Computed values

Formula	Space group	System	Functional	Remark	Result
NbSi$_{2}$ thermal ALD with alternating NbI$_{5}$ and SiH$_{3}$CH$_{3}$ pulses, NbI$_{5}$ first, on Si-terminated NbSi$_{2}$(10$\bar{1}$2)	-	doses: 10 Pa for 2 s then 100 Pa for 10 s, with 5 s purges	a mean-field microkinetic model on RPBE//rev-vdW-DF2 (worse than guessing on published processes)	this model missed its lab check; some by-products' volatility is assumed; saturation is unsure, as dense layers rebuild the surface; no growth of NbSi2, with solid C favoured; that may be false, as this functional puts deposition too far uphill	net Nb loading per cycle at T = 100 °C -0.093 atoms/nm²; net Si loading per cycle at T = 100 °C -0.19 atoms/nm²; net Nb loading per cycle at T = 200 °C -0.037 atoms/nm²; net Si loading per cycle at T = 200 °C -0.075 atoms/nm²
O at the Σ5 (210)[001] symmetric tilt grain boundary in fcc Cu	-	interstitial, 1.17 solute atoms per nm²	LAK + Landauer transport	the same calculation in r2SCAN missed its lab check on pure metals' clean boundaries	RA_doped − RA_clean 0.128 fΩ m²; resistance–area product (RA) 0.274 fΩ m²; average electron reflection coefficient 24.0 %; Landauer conductance per unit cross-sectional area 0.8773 ×10¹⁵ S/m²
amorphous SiO2 with 4.1 Si-CH3 per nm²	-	etch step (*O)3Si(CH3) + HF(g) + HF(g) → (*O)2SiF(CH3) + *OH + HF(g) (HF breaking the Si-O back bond, with a second HF as the proton's relay), at the Si that starts bonded to O at 1.61, O at 1.64, O at 1.66 and C at 1.84 Å, whose 1.66 Å bond breaks, 1.45 nm² cell	transition-state theory on HSE06-D3(BJ)//r2SCAN+rVV10 with a ωB97M-V cluster correction	r2SCAN+rVV10 missed its lab check on barriers; may include the release of crowding strain; one patch of a glass that a learned potential made; one site of one small amorphous model	log10 of the rate constant in s⁻¹ for reaction from the adsorbed state at 25 °C -7.1; log10 of the rate constant in s⁻¹ for reaction from the adsorbed state at 250 °C 0.6; log10 of the rate constant in s⁻¹ for reaction from the adsorbed state at 600 °C 4.5
Si	-	S$_{Si}$–B$_{Si}$ center, charge 0, spin 1/2, about C3v symmetry, nucleus: Si with 4 Si at 2.35 to 2.36 Å, 5.58 Å from the atom with the most spin, mean of 3 alike	HSE06	probably depends on the cell's size	net spin within the atom's Voronoi cell 0.013 electrons; spin-up minus spin-down s occupation in the atom's PAW sphere 0.003 electrons; local p-channel spin population (PAW-sphere projection) 0.003 electrons
gas-phase reaction NiCl2 + NH3 → NiCl(NH2) + HCl	-	-	transition-state theory on CCSD(T)//PBE0-D3(BJ)	not checked against measurements; the saddle lies below the separated products; the program warned about an electronic state; a large T1 diagnostic; the barrier from the reactants' complex may be much higher	log10 of the effective first-order rate constant in s⁻¹ for 100 Pa of coreactant at 200 °C -1.5; log10 of the effective first-order rate constant in s⁻¹ for 100 Pa of coreactant at 300 °C -0.5; log10 of the effective first-order rate constant in s⁻¹ for 100 Pa of coreactant at 400 °C 0.3
transition state of the gas-phase protolysis Pt(CH3)2(cod) + HI → Pt(CH3)(cod)I + CH4	-	singlet path; cod: 1,5-cyclooctadiene	ωB97X-D3(BJ)	-	unsigned imaginary frequency ν$_{i}$ 1092 1/cm; Pt–H distance for the extra bond between the two reactants 1.90 Å; Mayer bond order (MBO) of the additional Pt–H bond linking the reactants 0.18; total Hirshfeld charge of the reactant 1 fragment 0.31 e
[Al(C$_{5}$H$_{7}$O$_{2}$)(OH)(H$_{2}$O)$_{3}$]+ in aqueous media	-	octahedral, singlet, ligand bound by 2 carbonyl O; ligand, in any protonation state: acetylacetonate	ωB97M-V/SMD//B3LYP-D4 with no outer waters	-	net atomic charge of aluminum from intrinsic atomic orbitals 1.47 e; intrinsic atomic orbital charge on the acetylacetonate ligand -0.43 e; IAO group charge averaged over the water ligands 0.20 e; IAO partial charge of the OH ligand -0.63 e; most positive H atomic charge (IAO) 0.445 e
non-crystalline InGaZnO$_{4}$ formed by cooling at 270 kelvin per picosecond	-	Ga atom (bonded to 5 O; 3.55 Å from the defect) at interstitial H (charge +1; as a hydroxyl; nearest metals Zn at 2.4 Å, Zn at 2.5 Å, Zn at 2.6 Å, Ga at 2.6 Å and In at 2.6 Å)	r2SCAN	not checked against measurements; a learned potential made the glass; without the cell's charged background, about 0.2 eV higher per unit of positive charge; with the core hole its sign may differ	initial-state Ga 1s core-level binding energy shift relative to the Ga average in the defect-free film -0.05 eV; Ga 1s BE shift (initial state only, same atom, defective minus pristine) 0.06 eV
dissociation of gaseous CF3OCHF2 into CHF2O and CF3	-	parent molecule: difluoromethyl trifluoromethyl ether	r2SCAN-D4//ωB97X-D3(BJ)	not checked against measurements	bond cleavage energy at 0 K 4.11 eV
V_Ga near the a-Al$_{2}$O$_{3}$/a-InGaZnO$_{4}$ interface	-	0.4 Å into the amorphous InGaZnO4 from interface 1	TASK	one site in one model; one charge is only metastable; includes a wider rearrangement of the stack; the same calculation in HSE06 missed its lab check	(+2/+1) charge transition level above the a-InGaZnO$_{4}$ VBM -1.12 eV
CCHCHCCHC* → CCHCHC* + CHC* on Ru(0001) precovered with 9.8 O atoms/nm²	-	1.02 nm² cell	r2SCAN+rVV10//rev-vdW-DF2	the same calculation in rev-vdW-DF2 missed its lab check on clean surfaces' barriers; the layer rearranges into a higher form than its reference, and a lower one may exist; the barrier may be too low, as DFT didn't follow the whole path	reaction barrier measured from the adsorbed reactant 1.55 eV; reverse activation barrier from the separately adsorbed products 1.14 eV; ΔΔE_TS (covered − clean, each vs. gas phase) 2.86 eV
HfF$_{2}$(NH$_{3}$) + F⁺ + 2e⁻ channel in the electron ionization of gas-phase HfF$_{3}$(NH$_{3}$)	-	-	ωB97M-V//ωB97X-D3(BJ)	not checked against measurements; the spin-orbit correction may lower a closed shell slightly too much	thermochemical threshold at 0 K 24.05 eV
monoclinic HfO2	P21/c	Ag on Hf's site, charge -3	r2SCAN	such values missed their lab check	initial-state chemical shift of the oxygen 1s binding energy, referenced to the perfect host, for the atom with the 3rd highest value among 3 distinct kinds located 2.3 Å from the centre of the defect -1.20 eV; initial-state O 1s core-level shift (ΔBE) from pristine bulk for one atom in the shell 2.3 Å from the defect center, ranked 2nd of the shell's 3 site classes by decreasing value -1.12 eV; initial-state O 1s core-level binding-energy shift relative to the perfect crystal (single atom 2.3 Å from the defect center, highest value among 3 inequivalent sites at that distance) -0.99 eV; initial-state O 1s core-level binding energy shift relative to the pristine crystal for an atom 2.4 Å from the defect center -0.93 eV; initial-state O 1s BE shift vs. pristine bulk (one atom at 2.5 Å from the defect center, lower-valued of 2 distinct environments there) -1.18 eV; O 1s BE(defective) − BE(pristine), initial state only, 2-atom mean for the higher-valued of 2 kinds of site at 2.5 Å from the defect centre -1.12 eV
polar o-phase (Pca21) ZrO$_{2}$ (011) film with 8 layers of metal ions and vacuum on both sides	-	polar axis c, at +1.5% biaxial strain, with 1 × (OH⁻ added on the positive face and H⁺ added on the negative face) per 39 Å² cell	HSE06 on r2SCAN+rVV10 geometries	not checked against measurements	surface energy σ (mean of both faces, relative to the equally strained crystal and free H2O at 0 K) 1.1 J/m^2; energy relative to the bulk monoclinic (P21/c) phase without strain and free H2O at 0 K 404.1 meV per cation; E$_{rel}$ of the parent bulk at equal strain (ref. unstrained bulk m-phase, P21/c) 80.8 meV per cation
gaseous ZrOF2	-	name: difluorooxozirconium	CCSD(T)//ωB97X-D3(BJ)	not checked against measurements	vertical ionisation energy (VIE) 11.61 eV; IP_ad 10.69 eV; VEA 1.50 eV; EA (adiabatic) 1.66 eV; anion vertical electron detachment energy (VEDE) 1.75 eV
ordered Hf$_{0.5}$Zr$_{0.5}$O$_{2}$	#7	H$_{i}$–C$_{O}$ center, polar orthorhombic phase, Hf and Zr in alternate (001) planes, charge -1, on the O site with 2 Hf at 2.12 to 2.24 Å and 2 Zr at 2.15 to 2.26 Å, atom: C with 1 H at 1.10 Å, 2 Hf at 2.18 to 2.20 Å, 2 Zr at 2.20 to 2.22 Å and 6 O at 2.62 to 2.82 Å, part of the defect	r2SCAN ΔSCF	such values missed their lab check	C 1s core-level shift with respect to C_O in the -2 charge state 1.11 eV; initial-state term of ΔE$_{B}$(C 1s) (reference: C on the O site, defect charge -2) 0.85 eV; final-state component of the C 1s CLS (vs. C_O with q = -2) 0.26 eV